{"compound": "wurtzite ZnO", "space_group": "P63mc", "system": "Hf on Zn's site, charge +2, no free-carrier scattering, 1e20 defects/cm³", "method": "HSE06 (partly with r²SCAN force constants) + T-matrix and Boltzmann transport", "remark": "the same calculation in r2SCAN missed its lab check on dopants that give free carriers; the defect's scattering is probably a little low; the change in the bonds probably reaches beyond the atoms calculated", "mean phonon-defect scattering rate (1.5 THz) [ns⁻¹]": 92, "mean phonon-defect scattering rate (2 THz) [ns⁻¹]": 54, "mean phonon-defect scattering rate (3 THz) [ns⁻¹]": 59, "mean phonon-defect scattering rate (4 THz) [ns⁻¹]": 53}
{"compound": "4H-SiC", "system": "Pd at the C position (Pd_C), 4H polytype, hexagonal (h) C site, charge +2, no free-carrier scattering, 1e20 defects/cm³", "method": "HSE06 (partly with r²SCAN force constants) + T-matrix and Boltzmann transport", "remark": "the same calculation in r2SCAN missed its lab check on dopants that give free carriers; the defect's scattering is probably a little low; from a small supercell, whose images affect the defect strongly", "mean phonon-defect scattering rate (2 THz) [ns⁻¹]": 88, "mean phonon-defect scattering rate (3 THz) [ns⁻¹]": 10, "mean phonon-defect scattering rate (4 THz) [ns⁻¹]": 11, "mean phonon-defect scattering rate (6 THz) [ns⁻¹]": 29, "mean phonon-defect scattering rate (8 THz) [ns⁻¹]": 90, "mean phonon-defect scattering rate (12 THz) [ns⁻¹]": 120}
{"compound": "baddeleyite (ZrO₂)", "system": "F at the O position (F_O), threefold O site, charge +1, no free-carrier scattering, 1e20 defects/cm³", "method": "PBEsol (partly with r²SCAN force constants) + T-matrix and Boltzmann transport", "remark": "the same calculation in r2SCAN missed its lab check on dopants that give free carriers; the defect's scattering is probably a little low; the host's anharmonic force constants fit less well than usual", "mean phonon-defect scattering rate (1.5 THz) [ns⁻¹]": 0.20, "mean phonon-defect scattering rate (2 THz) [ns⁻¹]": 0.62, "mean phonon-defect scattering rate (3 THz) [ns⁻¹]": 5.0, "mean phonon-defect scattering rate (4 THz) [ns⁻¹]": 23, "mean phonon-defect scattering rate (6 THz) [ns⁻¹]": 46, "mean phonon-defect scattering rate (8 THz) [ns⁻¹]": 45}
{"compound": "β-Ga2O3", "space_group": "C2/m", "system": "Zr on Ga's site, octahedral Ga site, charge +1, no free-carrier scattering, 1e20 defects/cm³", "method": "r²SCAN + T-matrix and Boltzmann transport", "remark": "this method missed its lab check on dopants that give free carriers; the defect's scattering is probably a little low", "mean phonon-defect scattering rate (1.5 THz) [ns⁻¹]": 1.1, "mean phonon-defect scattering rate (2 THz) [ns⁻¹]": 6.7, "mean phonon-defect scattering rate (3 THz) [ns⁻¹]": 71, "mean phonon-defect scattering rate (4 THz) [ns⁻¹]": 73, "mean phonon-defect scattering rate (6 THz) [ns⁻¹]": 41}
{"compound": "bixbyite In₂O₃", "system": "Zn at the In position (Zn_In), C2-symmetric In site, charge -1, no free-carrier scattering, 1e20 defects/cm³", "method": "PBEsol (partly with r²SCAN force constants) + T-matrix and Boltzmann transport", "remark": "the same calculation in r2SCAN missed its lab check on dopants that give free carriers; the defect's scattering is probably a little low", "mean phonon-defect scattering rate (0.5 THz) [ns⁻¹]": 0.017, "mean phonon-defect scattering rate (1 THz) [ns⁻¹]": 0.25, "mean phonon-defect scattering rate (1.5 THz) [ns⁻¹]": 1.2, "mean phonon-defect scattering rate (2 THz) [ns⁻¹]": 3.4, "mean phonon-defect scattering rate (3 THz) [ns⁻¹]": 12, "mean phonon-defect scattering rate (4 THz) [ns⁻¹]": 19}
{"compound": "zinc-blende GaP", "system": "Na at the Ga position (Na_Ga), charge -2, no free-carrier scattering, 1e20 defects/cm³", "method": "PBEsol (partly with r²SCAN force constants) + T-matrix and Boltzmann transport", "remark": "the same calculation in r2SCAN missed its lab check on dopants that give free carriers; the defect's scattering is probably a little low", "mean phonon-defect scattering rate (0.5 THz) [ns⁻¹]": 0.089, "mean phonon-defect scattering rate (1 THz) [ns⁻¹]": 2.0, "mean phonon-defect scattering rate (1.5 THz) [ns⁻¹]": 43, "mean phonon-defect scattering rate (2 THz) [ns⁻¹]": 110, "mean phonon-defect scattering rate (3 THz) [ns⁻¹]": 69}
{"compound": "wurtzite BeO", "system": "Cr at the Be position (Cr_Be), charge -1, 5 unpaired electrons, no free-carrier scattering, 1e20 defects/cm³", "method": "r²SCAN + T-matrix and Boltzmann transport", "remark": "this method missed its lab check on dopants that give free carriers; the defect's scattering is probably a little low; leaves out scattering by the defect's spin or reorientation", "mean phonon-defect scattering rate (3 THz) [ns⁻¹]": 11, "mean phonon-defect scattering rate (4 THz) [ns⁻¹]": 430, "mean phonon-defect scattering rate (6 THz) [ns⁻¹]": 68, "mean phonon-defect scattering rate (8 THz) [ns⁻¹]": 66, "mean phonon-defect scattering rate (12 THz) [ns⁻¹]": 130, "mean phonon-defect scattering rate (16 THz) [ns⁻¹]": 150}
{"compound": "cubic GaAs", "system": "P at the Ga position (P_Ga), neutral, 1e20 defects/cm³", "method": "r²SCAN + T-matrix and Boltzmann transport", "remark": "this method missed its lab check", "mean phonon-defect scattering rate (0.5 THz) [ns⁻¹]": 0.98, "mean phonon-defect scattering rate (1 THz) [ns⁻¹]": 39, "mean phonon-defect scattering rate (1.5 THz) [ns⁻¹]": 290, "mean phonon-defect scattering rate (2 THz) [ns⁻¹]": 100, "mean phonon-defect scattering rate (3 THz) [ns⁻¹]": 47, "mean phonon-defect scattering rate (4 THz) [ns⁻¹]": 29}
{"compound": "diamond cubic Si", "space_group": "Fd3̄m", "system": "interstitial Al (Alᵢ), charge +1, no free-carrier scattering, 1e20 defects/cm³", "method": "HSE06 (partly with r²SCAN force constants) + T-matrix and Boltzmann transport", "remark": "the same calculation in r2SCAN missed its lab check on dopants that give free carriers; from a small supercell, whose images affect the defect strongly", "mean phonon-defect scattering rate (1 THz) [ns⁻¹]": 0.044, "mean phonon-defect scattering rate (1.5 THz) [ns⁻¹]": 0.27, "mean phonon-defect scattering rate (2 THz) [ns⁻¹]": 1.2, "mean phonon-defect scattering rate (3 THz) [ns⁻¹]": 25, "mean phonon-defect scattering rate (4 THz) [ns⁻¹]": 77, "mean phonon-defect scattering rate (6 THz) [ns⁻¹]": 58}
{"compound": "wurtzite GaN", "space_group": "P63mc", "system": "Hg on Ga's site, charge -1, no free-carrier scattering, 1e20 defects/cm³", "method": "r²SCAN + T-matrix and Boltzmann transport", "remark": "this method missed its lab check on dopants that give free carriers; the defect's scattering is probably a little low", "mean phonon-defect scattering rate (1 THz) [ns⁻¹]": 0.40, "mean phonon-defect scattering rate (1.5 THz) [ns⁻¹]": 6.3, "mean phonon-defect scattering rate (2 THz) [ns⁻¹]": 320, "mean phonon-defect scattering rate (3 THz) [ns⁻¹]": 39, "mean phonon-defect scattering rate (4 THz) [ns⁻¹]": 34, "mean phonon-defect scattering rate (6 THz) [ns⁻¹]": 54}
{"compound": "c-BAs", "system": "C at the B position (C_B), charge +1, no free-carrier scattering, 1e20 defects/cm³", "method": "PBEsol (partly with r²SCAN force constants) + T-matrix and Boltzmann transport", "remark": "the same calculation in r2SCAN missed its lab check on dopants that give free carriers", "mean phonon-defect scattering rate (1.5 THz) [ns⁻¹]": 0.0051, "mean phonon-defect scattering rate (2 THz) [ns⁻¹]": 0.020, "mean phonon-defect scattering rate (3 THz) [ns⁻¹]": 0.16, "mean phonon-defect scattering rate (4 THz) [ns⁻¹]": 1.2, "mean phonon-defect scattering rate (6 THz) [ns⁻¹]": 5.2, "mean phonon-defect scattering rate (8 THz) [ns⁻¹]": 6.6}
{"compound": "alpha-Al2O3", "space_group": "R-3c", "system": "W on Al's site, neutral, 3 unpaired electrons, 1e20 defects/cm³", "method": "PBEsol (partly with r²SCAN force constants) + T-matrix and Boltzmann transport", "remark": "the same calculation in r2SCAN missed its lab check; leaves out scattering by the defect's spin or reorientation", "mean phonon-defect scattering rate (2 THz) [ns⁻¹]": 5.1, "mean phonon-defect scattering rate (3 THz) [ns⁻¹]": 66, "mean phonon-defect scattering rate (4 THz) [ns⁻¹]": 460, "mean phonon-defect scattering rate (6 THz) [ns⁻¹]": 130, "mean phonon-defect scattering rate (8 THz) [ns⁻¹]": 110, "mean phonon-defect scattering rate (12 THz) [ns⁻¹]": 120}
{"compound": "zinc-blende BN", "system": "interstitial As (Asᵢ), charge -1, no free-carrier scattering, 1e20 defects/cm³", "method": "HSE06 (partly with r²SCAN force constants) + T-matrix and Boltzmann transport", "remark": "the same calculation in r2SCAN missed its lab check on dopants that give free carriers; the defect's scattering is probably a little low; from a small supercell, whose images affect the defect strongly", "mean phonon-defect scattering rate (3 THz) [ns⁻¹]": 1.3, "mean phonon-defect scattering rate (4 THz) [ns⁻¹]": 5.0, "mean phonon-defect scattering rate (6 THz) [ns⁻¹]": 57, "mean phonon-defect scattering rate (8 THz) [ns⁻¹]": 560, "mean phonon-defect scattering rate (12 THz) [ns⁻¹]": 270, "mean phonon-defect scattering rate (16 THz) [ns⁻¹]": 200}
{"compound": "monoclinic HfO₂", "system": "Al at the Hf position (Al_Hf), charge -1, no free-carrier scattering, 1e20 defects/cm³", "method": "PBEsol (partly with r²SCAN force constants) + T-matrix and Boltzmann transport", "remark": "the same calculation in r2SCAN missed its lab check on dopants that give free carriers; the defect's scattering is probably a little low; the host's anharmonic force constants fit less well than usual", "mean phonon-defect scattering rate (1.5 THz) [ns⁻¹]": 3.6, "mean phonon-defect scattering rate (2 THz) [ns⁻¹]": 12, "mean phonon-defect scattering rate (3 THz) [ns⁻¹]": 51, "mean phonon-defect scattering rate (4 THz) [ns⁻¹]": 68, "mean phonon-defect scattering rate (6 THz) [ns⁻¹]": 76, "mean phonon-defect scattering rate (8 THz) [ns⁻¹]": 110}
{"compound": "MgO", "space_group": "Fm-3m", "system": "C on O's site, neutral, 2 unpaired electrons, 1e20 defects/cm³", "method": "HSE06 (partly with r²SCAN force constants) + T-matrix and Boltzmann transport", "remark": "the same calculation in r2SCAN missed its lab check; leaves out scattering by the defect's spin or reorientation; the change in the bonds probably reaches beyond the atoms calculated", "mean phonon-defect scattering rate (2 THz) [ns⁻¹]": 0.40, "mean phonon-defect scattering rate (3 THz) [ns⁻¹]": 2.2, "mean phonon-defect scattering rate (4 THz) [ns⁻¹]": 7.7, "mean phonon-defect scattering rate (6 THz) [ns⁻¹]": 43, "mean phonon-defect scattering rate (8 THz) [ns⁻¹]": 89, "mean phonon-defect scattering rate (12 THz) [ns⁻¹]": 120}
{"compound": "zinc-blende Ge₀.₅Si₀.₅", "system": "Zr at the Si position (Zr_Si), ordered model, neutral, Zr relaxed off the site, 1e20 defects/cm³", "method": "r²SCAN + T-matrix and Boltzmann transport", "remark": "this method missed its lab check; the real, disordered material conducts heat much less well", "mean phonon-defect scattering rate (0.5 THz) [ns⁻¹]": 0.055, "mean phonon-defect scattering rate (1 THz) [ns⁻¹]": 1.1, "mean phonon-defect scattering rate (1.5 THz) [ns⁻¹]": 8.9, "mean phonon-defect scattering rate (2 THz) [ns⁻¹]": 140, "mean phonon-defect scattering rate (3 THz) [ns⁻¹]": 140, "mean phonon-defect scattering rate (4 THz) [ns⁻¹]": 99}
{"compound": "C", "space_group": "Fd3̄m", "system": "interstitial Li (Liᵢ), charge +1, no free-carrier scattering, 1e20 defects/cm³", "method": "HSE06 (partly with r²SCAN force constants) + T-matrix and Boltzmann transport", "remark": "the same calculation in r2SCAN missed its lab check on dopants that give free carriers; from a small supercell, whose images affect the defect strongly", "mean phonon-defect scattering rate (4 THz) [ns⁻¹]": 0.041, "mean phonon-defect scattering rate (6 THz) [ns⁻¹]": 0.21, "mean phonon-defect scattering rate (8 THz) [ns⁻¹]": 0.72, "mean phonon-defect scattering rate (12 THz) [ns⁻¹]": 4.7, "mean phonon-defect scattering rate (16 THz) [ns⁻¹]": 23, "mean phonon-defect scattering rate (24 THz) [ns⁻¹]": 75}
{"compound": "beta-Si3N4", "space_group": "P63/m", "system": "Se on N's site, 2c (on the threefold axis) N site, charge +1, no free-carrier scattering, 1e20 defects/cm³", "method": "HSE06 (partly with r²SCAN force constants) + T-matrix and Boltzmann transport", "remark": "the same calculation in r2SCAN missed its lab check on dopants that give free carriers; the defect's scattering is probably a little low; this method makes the pure crystal's conductivity far too high", "mean phonon-defect scattering rate (2 THz) [ns⁻¹]": 1.6, "mean phonon-defect scattering rate (3 THz) [ns⁻¹]": 34, "mean phonon-defect scattering rate (4 THz) [ns⁻¹]": 250, "mean phonon-defect scattering rate (6 THz) [ns⁻¹]": 140, "mean phonon-defect scattering rate (8 THz) [ns⁻¹]": 100, "mean phonon-defect scattering rate (12 THz) [ns⁻¹]": 110}
{"compound": "wurtzite InN", "space_group": "P63mc", "system": "vacancy on In's site, charge -3, no free-carrier scattering, 1e20 defects/cm³", "method": "r²SCAN + T-matrix and Boltzmann transport", "remark": "this method missed its lab check on dopants that give free carriers; the defect's scattering is probably a little low; a lower structure may have been missed; this charge state may not be the stable one", "mean phonon-defect scattering rate (0.5 THz) [ns⁻¹]": 0.15, "mean phonon-defect scattering rate (1 THz) [ns⁻¹]": 2.5, "mean phonon-defect scattering rate (1.5 THz) [ns⁻¹]": 14, "mean phonon-defect scattering rate (2 THz) [ns⁻¹]": 60, "mean phonon-defect scattering rate (3 THz) [ns⁻¹]": 100, "mean phonon-defect scattering rate (4 THz) [ns⁻¹]": 120}
{"compound": "ZnInGaO4", "space_group": "R3m", "system": "B on Ga's site, ordered model, charge +2, B relaxed off the site, no free-carrier scattering, 1e20 defects/cm³", "method": "r²SCAN + T-matrix and Boltzmann transport", "remark": "this method missed its lab check on dopants that give free carriers; the defect's scattering is probably a little low; the real, disordered material conducts heat much less well", "mean phonon-defect scattering rate (0.5 THz) [ns⁻¹]": 0.098, "mean phonon-defect scattering rate (1 THz) [ns⁻¹]": 1.5, "mean phonon-defect scattering rate (1.5 THz) [ns⁻¹]": 9.0, "mean phonon-defect scattering rate (2 THz) [ns⁻¹]": 38, "mean phonon-defect scattering rate (3 THz) [ns⁻¹]": 92, "mean phonon-defect scattering rate (4 THz) [ns⁻¹]": 98}
{"compound": "zinc-blende InP", "space_group": "F-43m", "system": "O on P's site, charge +1, no free-carrier scattering, 1e20 defects/cm³", "method": "r²SCAN + T-matrix and Boltzmann transport", "remark": "this method missed its lab check on dopants that give free carriers; the defect's scattering is probably a little low; the change in the bonds probably reaches beyond the atoms calculated", "mean phonon-defect scattering rate (0.5 THz) [ns⁻¹]": 0.0048, "mean phonon-defect scattering rate (1 THz) [ns⁻¹]": 0.23, "mean phonon-defect scattering rate (1.5 THz) [ns⁻¹]": 3.5, "mean phonon-defect scattering rate (2 THz) [ns⁻¹]": 27, "mean phonon-defect scattering rate (3 THz) [ns⁻¹]": 27}
{"compound": "wurtzite AlN", "space_group": "P6₃mc", "system": "Zr at the Al position (Zr_Al), charge +1, no free-carrier scattering, 1e20 defects/cm³", "method": "r²SCAN + T-matrix and Boltzmann transport", "remark": "this method missed its lab check on dopants that give free carriers; the defect's scattering is probably a little low", "mean phonon-defect scattering rate (2 THz) [ns⁻¹]": 1.7, "mean phonon-defect scattering rate (3 THz) [ns⁻¹]": 20, "mean phonon-defect scattering rate (4 THz) [ns⁻¹]": 230, "mean phonon-defect scattering rate (6 THz) [ns⁻¹]": 140, "mean phonon-defect scattering rate (8 THz) [ns⁻¹]": 82, "mean phonon-defect scattering rate (12 THz) [ns⁻¹]": 63}